SCAN run on MgCd3S2Se2 (P3m1) finished: electron effective mass = 0.15 m₀
GGA-PBE run on GaInSeTe (Fmmm, orthorhombic), uniaxial [100] strain of +3.6% finished: maximum distance from Ga to its first-shell neighbors = 2.698 Å, average transverse strain = -0.823 %
HSE03 run on TiHf2O6 (P-3m1, trigonal) finished: calculated VBM–CBM gap = 3.2 eV
r²SCAN run on HfSiC2 (P63mc, hexagonal) (remark: doubtful) finished: formation energy per atom = -0.2 eV per atom
r²SCAN run on PdCo (P4/mmm, tetragonal), under biaxial strain of +2% in the (001) plane finished: average DOS within approximately ±0.2 eV of the Fermi level = 1.231 states/eV per atom, ⟨vF⟩ = 3.035 10⁵ m/s, DOS spin polarization near EF = -80.74 %, largest atomic spin magnetic moment = 2.173 μ_B [measured: unstrained PdCo (phase not stated): ordered moment 2 μB (for Co, neutron diffraction)]
WC run on ScFeLa2O6 (R-3, rhombohedral), uniaxial [0001] strain of -1.5% finished: largest atomic spin magnetic moment = 3.871 μ_B
MACE-MPA-0 (machine-learned potential) run on MnFe (Pm-3m), +3% uniaxial strain along [111], other dimensions held finished: energy relative to the unstrained structure = 8.872 meV atom⁻¹, stress along the uniaxial loading direction (positive for tension) = 8.207 GPa
GGA-PBE run on AlAuFeMn (F-43m, cubic) (remark: doubtful) finished: average DOS within approximately ±0.2 eV of the Fermi level = 0.404 states/eV per atom, DOS spin polarization near EF = 53.92 %